Simulation summary

r²SCAN+rVV10 run on amorphous SiO2 with 4.1 OH per nm², reaction O-H* + O-Mg(OH)* → (O)2Mg* + H2O (condensation; following O-H* + MgCp2 → O-Mg(C5H5)* + CpH and then O-Mg(C5H5)* + H2O → O-Mg(OH)* + CpH; the grafted Mg is bonded to one O and two OH of the surface), 1.45 nm² cell (remark: not checked against measurements; one patch of a glass that a learned potential made; the starting surface has a lower form) finished: E_a = 0.08 eV, reverse activation energy relative to the adsorbed products = 0.21 eV, overall E_a (max. rise from any state to a later state, incl. desorption) = 1.12 eV